Relaxed structures from a DFT study of the reaction O-Mg(C5H5)* + O3 → O-Mg(C5H5O3)* (oxidant's insertion; following O-H* + MgCp2 → O-Mg(C5H5)* + CpH; the grafted Mg is bonded to one O and one OH of the surface) on α-cristobalite SiO2(101) with 4.9 single silanols per nm²

They can include metastable forms and reference structures, such as a clean host or a free molecule. Learned potentials proposed many of the starting structures, and made any amorphous part.

A slab (C5H20MgO67Si32), relaxed in r2SCAN+rVV10 with the first 40 atoms held:
125
Lattice="12.8567 0 0 -2.0524 12.6918 0 0 0 27.5" pbc="T T F"
H 7.08 2.814 6
H 3.353 5.987 6
H -0.375 9.16 6
H 8.755 12.333 6
H 1.73 0.184 6.474
H 10.859 3.357 6.474
H 7.132 6.53 6.474
H 3.405 9.703 6.474
O 5.86 1.102 7.332
O 2.133 4.275 7.332
O 11.262 7.448 7.332
O 7.535 10.621 7.332
Si 6.589 2.542 7.355
Si 2.862 5.715 7.355
Si -0.866 8.888 7.355
Si 8.264 12.061 7.355
Si 2.254 0.294 7.843
O 9.266 0.518 7.774
Si 11.383 3.467 7.843
O 5.539 3.691 7.774
Si 7.656 6.64 7.843
O 1.812 6.864 7.774
Si 3.929 9.813 7.843
O 10.942 10.037 7.774
O 0 2.816 7.898
O 9.129 5.989 7.898
O 5.402 9.162 7.898
O 1.675 12.335 7.898
Si 5.232 0.017 8.345
O 2.383 1.84 8.29
Si 1.505 3.19 8.345
O 11.512 5.013 8.29
Si 10.634 6.363 8.345
O 7.785 8.186 8.29
Si 6.907 9.536 8.345
O 4.058 11.358 8.29
O 7.806 2.577 8.414
O 4.078 5.75 8.414
O 0.351 8.923 8.414
O 9.48 12.096 8.414
Si 9.101 1.719 8.843
Si 5.384 4.897 8.838
O 10.409 2.668 8.867
O 6.68 5.857 8.862
Si 1.649 8.062 8.858
O 2.953 9.018 8.861
Si 10.777 11.238 8.859
O -0.775 12.192 8.863
O 5.321 0.655 9.82
O 10.668 7.011 9.819
O 6.871 10.203 9.827
O 1.534 3.735 9.876
O 8.849 1.134 10.327
O 5.233 4.301 10.325
O 1.47 7.455 10.343
O 10.543 10.699 10.362
O 1.739 11.655 11.116
Si 4.551 0.373 11.199
O 9.263 5.301 11.215
Si 0.899 3.495 11.345
Si 10.022 6.731 11.265
O 5.459 8.535 11.254
Si 6.261 9.933 11.295
O 0.051 2.118 11.358
O 3.588 1.632 11.498
O 8.975 7.905 11.621
O -0.067 4.743 11.678
Si 9.387 1.33 11.835
Si 5.733 4.555 11.84
O 5.241 11.111 11.772
Si 1.953 7.701 11.876
Si 11.074 10.834 11.892
O 10.813 0.609 11.999
O -0.309 10.219 12.004
O 7.189 3.916 12.118
O 3.423 7.069 12.123
O 9.569 2.883 12.219
O 5.845 6.119 12.193
O 2.066 9.266 12.199
Si 1.226 10.653 12.337
O 5.66 0.417 12.41
Si 12.317 1.045 12.422
Si 8.745 4.268 12.355
O 11.19 6.741 12.379
Si 4.963 7.463 12.373
O 7.46 9.936 12.375
O -1.72 12.379 12.383
O 2.048 3.44 12.507
Si 3.476 2.704 12.701
O 8.304 0.629 12.828
O 4.648 3.805 12.767
Si -0.339 5.904 12.776
O 0.916 6.916 12.846
Si 8.758 9.046 12.752
O 10.053 10.001 12.838
Si 4.987 12.337 12.773
O 1.453 11.374 13.707
O 8.978 4.926 13.824
O 12.345 1.784 13.866
O 5.19 8.085 13.856
O 3.647 1.818 14.07
H 9.888 4.915 14.153
O -0.713 5.219 14.207
H 6.103 8.085 14.175
O 8.36 8.359 14.174
O 4.526 11.929 14.315
H -0.324 4.36 14.403
H 8.803 7.542 14.422
Mg 2.466 12.655 14.606
H 12.307 1.284 14.698
H 5.014 11.287 14.837
H 1.501 0.992 14.877
H 3.328 2.174 14.962
H 0.118 11.535 15.764
C 1.584 0.976 15.968
C 0.275 12.383 16.43
O 0.266 0.891 16.498
C 2.431 2.086 16.541
C 3.747 0.143 16.694
H 2.09 3.105 16.661
C 3.597 1.556 16.999
O -1.776 12.245 17.243
H 2.27 12.229 17.393
H 4.375 2.142 17.48
O -0.449 12.141 17.664

A slab (C5H20MgO67Si32), relaxed in r2SCAN+rVV10 with the first 40 atoms held:
125
Lattice="12.8567 0 0 -2.0524 12.6918 0 0 0 27.5" pbc="T T F"
H 7.08 2.814 6
H 3.353 5.987 6
H -0.375 9.16 6
H 8.755 12.333 6
H 1.73 0.184 6.474
H 10.859 3.357 6.474
H 7.132 6.53 6.474
H 3.405 9.703 6.474
O 5.86 1.102 7.332
O 2.133 4.275 7.332
O 11.262 7.448 7.332
O 7.535 10.621 7.332
Si 6.589 2.542 7.355
Si 2.862 5.715 7.355
Si -0.866 8.888 7.355
Si 8.264 12.061 7.355
Si 2.254 0.294 7.843
O 9.266 0.518 7.774
Si 11.383 3.467 7.843
O 5.539 3.691 7.774
Si 7.656 6.64 7.843
O 1.812 6.864 7.774
Si 3.929 9.813 7.843
O 10.942 10.037 7.774
O 0 2.816 7.898
O 9.129 5.989 7.898
O 5.402 9.162 7.898
O 1.675 12.335 7.898
Si 5.232 0.017 8.345
O 2.383 1.84 8.29
Si 1.505 3.19 8.345
O 11.512 5.013 8.29
Si 10.634 6.363 8.345
O 7.785 8.186 8.29
Si 6.907 9.536 8.345
O 4.058 11.358 8.29
O 7.806 2.577 8.414
O 4.078 5.75 8.414
O 0.351 8.923 8.414
O 9.48 12.096 8.414
Si 1.65 8.073 8.841
Si 10.779 11.239 8.843
Si 9.102 1.716 8.853
O 10.406 2.67 8.866
Si 5.377 4.891 8.858
O 6.68 5.846 8.865
O 2.961 9.014 8.864
O -0.775 12.193 8.863
O 5.321 0.678 9.808
O 1.503 3.808 9.843
O 10.624 6.98 9.838
O 6.967 10.141 9.844
O 8.899 1.106 10.34
O 1.422 7.541 10.345
O 10.574 10.638 10.323
O 5.177 4.334 10.363
O 1.837 11.583 11.046
Si 4.625 0.323 11.212
O 0.106 2.128 11.294
Si 0.907 3.533 11.322
O 9.321 5.27 11.348
Si 10.059 6.712 11.327
O 5.654 8.37 11.27
Si 6.375 9.816 11.303
O 3.588 1.492 11.575
O 9.029 7.891 11.741
O 5.283 10.964 11.66
O -0.091 4.726 11.754
Si 1.999 7.704 11.84
Si -1.703 10.834 11.819
Si 9.441 1.257 11.859
Si 5.695 4.43 11.897
O 3.467 7.052 11.928
O 10.905 0.61 12.026
O 7.187 3.84 12.03
O -0.231 10.188 11.956
O -1.572 12.392 12.206
O 5.792 0.299 12.347
O 9.543 2.805 12.28
O 2.16 9.255 12.323
Si 1.284 10.661 12.278
Si 12.431 1.032 12.367
O 2.109 3.495 12.403
Si 8.717 4.192 12.405
O 5.775 5.971 12.401
O 11.28 6.776 12.377
Si 4.982 7.369 12.354
O 7.518 9.876 12.444
Si 5.065 12.172 12.697
O 8.409 0.426 12.822
Si 3.402 2.59 12.757
O 4.692 3.569 12.826
Si -0.275 5.921 12.829
O 1.011 6.91 12.828
Si 8.877 9.074 12.843
O 10.151 10.067 12.824
O 1.573 11.404 13.648
O 4.99 8.115 13.816
O 12.481 1.599 13.879
O 8.79 4.768 13.914
H 3.264 0.846 14.126
O 3.131 1.807 14.15
O 4.714 11.451 14.187
H 0.47 1.87 14.251
H 9.655 4.849 14.329
O -0.504 5.325 14.31
O 8.668 8.527 14.35
H 5.706 7.87 14.412
H 0.794 8.525 14.397
Mg 2.899 10.444 14.623
H 5.5 11.103 14.626
H 9.45 8.481 14.916
H -0.804 10.311 14.857
H -0.313 5.964 15.022
C 0.687 8.748 15.455
C -0.465 9.761 15.739
O 0.17 7.498 15.998
O 11.268 8.903 16.052
C 1.923 9.299 16.17
H 2.529 8.519 16.634
O -0.978 7.889 16.837
C 0.06 10.594 16.856
C 1.347 10.292 17.1
H -0.529 11.357 17.344
H 1.935 10.772 17.875
